When rhombohedral Sc₅AlSb₆ (R3, rhombohedral) is calculated with r2SCAN meta-GGA, the density of electronic states g(E) within roughly 0.4 eV on either side of the Fermi level is 0.271 states/eV per atom.